Compound	Symmetry	System	Functional	Result	lab value
Ag2BrCl	P4/mmm	-	r²SCAN	high-frequency dielectric constant 4.86; lowest optical phonon frequency 29 cm^-1; max. Gamma-point phonon frequency (incl. LO/TO splitting) 170 cm^-1; frequency of Ag vibrating in phase with its periodic images 66 cm^-1	-
InS	#160	-	r²SCAN+rVV10	magnetization M 0.0 Bohr magnetons per atom	-
Co2UO6	P-31m	temperature: 300	r²SCAN	four-phonon contribution to the total scattering rate of heat-carrying phonons at 300 K (BTE, r2SCAN) 2 %; phonon mean free path at 50% cumulative lattice thermal conductivity at 300 K (BTE, r2SCAN) 82.8 nm	-
K2VO2F3	Pnma	-	r²SCAN+rVV10	magnetization M 0.0 Bohr magnetons per atom	-
Tl3ScF6	#148	-	r²SCAN	magnetization M 0.0 Bohr magnetons per atom	-
HgHSO4	P21/c	-	HSE06+D3	ΔEf -1.1 eV atom⁻¹	-
Zr2TiMoGe2	#71	-	isotropic Eliashberg theory in PBEsol	superconducting critical temperature Tc from the isotropic Eliashberg equations 0.0 K	-
WO3	P4/nmm	-	an independent-particle absorption spectrum (r²SCAN+D4, shifted to HSE06's gap)	threshold energy hν for an absorption coefficient of 1 per micron 2.86 eV; electronic contribution to the relative permittivity at the independent-particle level 5.47; variation of the optical absorption onset with polarisation 1.36 eV; linear absorption coefficient at a wavelength of 350 nm 18.24 per μm; calculated energy of the absorption threshold above the fundamental gap 1.12 eV	WO3 (P21/c): electronic permittivity 5 (300 K)
YBiMoO6	Pca21	-	HSE	calculated band gap 3.6 eV	-
LiLaS2	#166	-	r²SCAN+rVV10	magnetization M 0.0 Bohr magnetons per atom	-
CsTl3I4	#65	-	Pollmann-Büttner model on r²SCAN+rVV10, with the ions' screening	phonon-screened direct-exciton binding energy Eb 0.0708 eV; exciton radius for the direct transition with phonon screening 12.3 Å	-
BaInGaP2	#187	-	r²SCAN	magnetization M 0.0 Bohr magnetons per atom	-
scheelite-type CaSeO4	-	-	r²SCAN+rVV10	atomic volume 12 Å^3/atom	-
Li5GeSi	R3m	-	isotropic Eliashberg theory in PBEsol	superconducting critical temperature Tc from the isotropic Eliashberg equations 0.0 K	-
BaCa7Br8F8	#99	-	vdW-DF3-opt2	ΔEf -3.1 eV atom⁻¹	-
ZrTa2Tc2Os	P-3m1	-	phonons alone in r²SCAN, at 300 K	r2SCAN electron mean free path at 300 K 42.3 nm	-